Task: estimate the r²SCAN+rVV10 result for a (101)-oriented surface of tetragonal Fe2B (No. 140) (8.0 Å slab).
Answer: density of states N(E) averaged over approximately E_F ± 0.2 eV 0.434 states/eV per atom, spin polarization near E_F -33.51 % and highest spin magnetic moment among all atomic sites 2.795 μ_B

Task: estimate the HSE06@PBE result for a (0001)-oriented surface of rhombohedral ordered Si0.5Sn0.5 (No. 166) (slab thickness 13.7 Å, H-passivated).
Answer: CBM depth below vacuum 3.64 eV

Task: estimate the r²SCAN result for monoclinic intermetallic Au3Ag4In5 (No. 8).
Answer: density of states N(E) averaged over approximately E_F ± 0.4 eV 0.277 states/eV per atom

Q: What does PBE+D3(BJ) give for a 2D sheet of trigonal ZrSSe (No. 156) (5 ML)?
A: The cleaving energy is 0.46 J/m².

Task: estimate the r²SCAN result for monoclinic Ba2SrTi3O9 (barium strontium titanium oxide) (No. 6).
Answer: unit-cell parameter a 4.002 Å, lattice parameter b 3.945 Å and c lattice constant 12.02 Å

Q: What does GGA-PBEsol give for a neutral Si vacancy (site 5 of 6) in monoclinic Ge3Si6C (No. 8) (supercell of 30 atoms)?
A: The mean radial shift ⟨Δr⟩ of the defect's first neighbours (negative if inward) is -0.336 Å and the largest host-atom relaxation distance is 0.556 Å.

Task: estimate the PW91 result for a (10-10)-oriented surface of rhombohedral intermetallic PdNi (No. 166) (3.8 Å slab).
Answer: net magnetization 0.57 Bohr magnetons per atom

Q: What does vdW-DF-cx give for Br incorporated on the S sublattice (site 2 of 3) in trigonal HfSnS3Se (No. 156) (1 out of 12) (remark: doubtful)?
A: The net spin magnetisation per cell is 0.366 μ_B and the highest spin magnetic moment among all atomic sites is 0.075 μ_B.

Task: estimate the PBE0@PBE result for a sheet of H2CdO2.
Answer: computed largest energy gap near the Fermi level 4.666 eV and computed highest occupied to lowest unoccupied eigenvalue gap 4.666 eV

Q: What does GGA-PBEsol give for a (010)-oriented surface of orthorhombic ordered In0.5Ga0.5N (No. 26) (11.7 Å slab)?
A: The ionization energy is 5.16 eV.

Task: estimate the r²SCAN+D3(BJ) result for a 2D sheet of triclinic Cd3Br4Cl2 (No. 2) (layer count 1).
Answer: nearest-neighbor distance averaged over all atoms 2.713 Å, height difference Δz between the highest and lowest atoms 3.196 Å, unit-cell parameter a 6.811 Å and lattice parameter b 11.79 Å

Q: What does HSE06@PBE give for a (11-20)-oriented surface of hexagonal Y2SSe2 (No. 187) (4.4 Å slab)?
A: The computed E_gap is 2.04 eV.

Task: estimate the rev-vdW-DF2 result for rhombohedral GeBiInTe4 (No. 160).
Answer: ΔE_f -0.18 eV per atom

Task: estimate the GGA-PBE result for a neutral N vacancy (site 2 of 2) in β-Ge3N4 (P63/m) (28-atom cell).
Answer: mean radial shift ⟨Δr⟩ of the defect's first neighbours (negative if inward) -0.095 Å and largest host-atom relaxation distance 0.117 Å

Task: estimate the GGA-PBEsol result for monoclinic intermetallic NiCu (No. 12).
Answer: net magnetization 0.10 Bohr magnetons per atom

Q: What does GGA-PBEsol give for N incorporated on the O sublattice (site 3 of 3) in orthorhombic ordered Sn0.75Ge0.25O2 (No. 71) (1 out of 16)?
A: The substitution energy is 4.44 eV.